Calculated properties

cleavage of the Si–H bond in the Si(GeH$_3$)$_3$–H cluster model of SiGe by NH$_2$O⁻ in aqueous solution, 3 further explicit waters, etchant at 1 mol/L, associative path | ωB97M-V/SMD//B3LYP-D4 (remark: this method missed its lab check; the vibrations don't confirm a saddle) | electronic energy of the first transition state (Si-O bond formation) relative to the separated reactants: -27.1 kJ/mol
aqueous cleavage of the Ge-Ge bond of Ge(OGeH3)(GeH3)2-GeH3 (a cluster model of germanium under its native oxide) by F⁻, 3 further explicit waters, etchant at 1 mol/L, direct path with no adduct | ωB97M-V/SMD//B3LYP-D4 (remark: this method missed its lab check; no saddle was found, so a constrained structure stands in for it) | electronic energy of the first transition state relative to the separated reactants (Ge-F forms and Ge-Ge breaks): 45.8 kJ/mol
aqueous cleavage of the Ge-O bond of Ge(GeH3)3-OH (a cluster model of germanium) by OH⁻, 3 further explicit waters, etchant at 1 mol/L, associative path | ωB97M-V/SMD//B3LYP-D4 (remark: this method missed its lab check; no saddle was found, so a constrained structure stands in for it) | electronic energy of the first transition state (Ge-O bond formation) relative to the separated reactants: -28.9 kJ/mol
HF$_2$⁻ attack on a WO$_2$(OH)-OWO$_2$OH cluster representing WO$_3$ with W–O bond rupture in aqueous medium, 1 further explicit water, etchant at 1 mol/L, a path on which the metal first binds the new group | ωB97M-V/SMD//B3LYP-D4 (remark: this method missed its lab check; the vibrations don't confirm a saddle; includes the metal's uptake of water; the metal may hold too few waters; with so few waters the separated reactants lie too high, so the etchant seems too reactive; forms with a further bridge, which can be much lower, were left out) | electronic energy ΔE of transition state 1 (hydrogen transfer and W–F bond formation) referenced to the free reactants: -72.7 kJ/mol